DFT results

Crystal	Space group	System	Functional	Remark	Result
gas-phase reaction AsH2Br → AsH + HBr	-	-	r²SCAN-D4//ωB97M-V	not checked against measurements; the products need a change of spin	activation enthalpy at 298 K (one step) 211.9 kJ/mol
dissociative electron attachment to gas-phase SF₃Cl yielding Cl⁻ and SF₃	-	-	ωB97M-V//ωB97X-D3(BJ)	not checked against measurements	thermochemical threshold energy at 0 K -1.18 eV
Nb₃B₄	Immm	-	rev-vdW-DF2	not checked against measurements	harmonic enthalpy of formation at 298 K -0.804 eV/atom
amorphous In-Ga-Zn oxide (In:Ga:Zn = 2:2:1)	-	O atom (bonded to 3 In and 1 Ga; 3.89 Å from the defect) at interstitial H (charge +1; as a hydroxyl; nearest metals Ga at 2.3 Å, Ga at 2.3 Å, Zn at 2.4 Å, Zn at 2.5 Å and In at 2.6 Å)	DFT-r2SCAN	not checked against measurements; a learned potential made the glass; includes a lasting rearrangement of the glass; without the cell's charged background, about 0.2 eV higher per unit of positive charge; with the core hole its sign may differ	initial-state O 1s binding-energy shift (relative to its element's mean in the defect-free film) 0.18 eV; initial-state O 1s binding-energy shift (relative to the same atom without the defect) 0.10 eV
the gas-phase reaction BMe2(NHEt) → BMe2(NH2) + C2H4	-	-	ωB97M-V//PBE0-D3(BJ)	not checked against measurements	reaction enthalpy at 298 K 69.5 kJ/mol; Gibbs energy of reaction at 298 K and 1 bar 26 kJ/mol; Gibbs energy of reaction at 500 K and 1 bar -5 kJ/mol; Gibbs energy of reaction at 700 K and 1 bar -36 kJ/mol
Si(100)-(2×1):H,OH (one of each per dimer, OH at the same end of every dimer in a row)	-	band of the antisymmetric C-H stretch of CH3 bonded to N (the higher in wavenumber of 2 such; 2 modes per cell) at the reacting site after the step O-H* + Hf(NEtMe)4 → O-Hf(NEtMe)3* + HNEtMe, slab model with a cell area of 1.2 nm²	DFT-PBEsol	not checked against measurements; the product may have lower forms	infrared intensity (per cell, field normal to the surface) 0.8 km/mol
ZnO	P63mc	Br on O's site at the I1 stacking fault on (0001), charge +1	PBEsol on r²SCAN geometries	not checked against measurements	segregation energy (on the site nearest the fault plane, negative if bound, from the side of the polar fault on which the guest's energy is lower) 0.019 eV; segregation energy (on the lowest site near the fault, negative if bound, from the side of the polar fault on which the guest's energy is lower) -0.030 eV
pristine (0001) facet of β-phase Si₃N₄	-	surface N atom (bonded to 2 Si, and to Al of the adsorbate; 0.3 Å below the adsorbate-free surface's top heavy atom) beside intact adsorbed AlCl3, adsorbed at a surface density of 0.67 × 10¹⁴ per cm²	PBEsol ΔSCF on r²SCAN+rVV10 geometries	its lab check passed, but had no case like this; the surface is metastable, as it has a lower form; at best metastable, as a reacted form is lower	core-level N 1s binding energy (from the vacuum level of the adsorbate-free surface, calibrated to one measured line) 403.10 eV; core-level N 1s binding-energy shift (relative to the substrate's own line) 0.28 eV
single Cu adatom on Si-substituted Mo(110) (Si in 1/4 of the top layer)	-	-	transition-state theory on PBEsol with r²SCAN+rVV10's prefactor	not checked against measurements; the added element's arrangement is assumed; the prefactor is assumed, and may be tenfold off	rate per path of exchange with a surface atom (25 °C) 0.030 s⁻¹; rate per path of exchange with a surface atom (100 °C) 19 s⁻¹; rate per path of exchange with a surface atom (250 °C) 31000 s⁻¹; rate per path of exchange with a surface atom (400 °C) 1.8e+06 s⁻¹
beta-gallium oxide	C2/m	Al-O pair (Al_{Ga}–Oᵢ), charge +1, spin 1/2, on the Ga site with 6 O at a mean 2.00 Å, about C1 symmetry, nucleus: Ga with 4 O at 1.79 to 2.06 Å, 2.41 Å from the atom with the most spin	DFT-HSE06	the isotropic part lacks core polarization	principal ⁶⁹Ga hyperfine value (smallest in size) -4.82 MHz; principal ⁶⁹Ga hyperfine value (middle in size) -7.81 MHz; principal ⁶⁹Ga hyperfine value (largest in size) -8.58 MHz
CuAu-ordered Ga₀.₅Al₀.₅As	-	Mo in an interstitial position (Moᵢ), alloy with an ordered atomic arrangement	DFT-HSE06	a lower state may be missing; less sure for a partly filled d or f shell; this method missed its lab check	transition level above valence band (+2/+1) 0.39 eV; transition level below conduction band (+2/+1) 1.46 eV; transition level above valence band (+1/0) 0.91 eV; transition level below conduction band (+1/0) 0.94 eV
amorphous HfO₂ with 6.7×10¹⁴ OH/cm²	-	reaction Hf(NEtMe)4 → HfC12H32N4(H)* (in which the surface's O-H bond parts, with what it took from the surface in brackets; Hf(NEtMe)4 = tetrakis(ethylmethylamido)hafnium) at a full inhibitor layer of bis(dimethylamino)dimethylsilane (bound by SiMe2(NMe2)2 + H* → SiC4H12N* + C2H7N; 1.7 per nm²), 1.19 nm² supercell, gas pressure 10 Pa	transition-state theory on optB88-vdW//r²SCAN+rVV10	not checked against measurements; a product has no bond to the surface, and might desorb; one patch of a glass that a learned potential made; the product can fall back, so it assumes a further step that takes 1 s; with estimated vibrations	log10 of the net rate per site in s⁻¹, ignoring competing reactions (150 °C) -7.5; log10 of the net rate per site in s⁻¹, ignoring competing reactions (250 °C) -9.9; log10 of the net rate per site in s⁻¹, ignoring competing reactions (350 °C) -11.6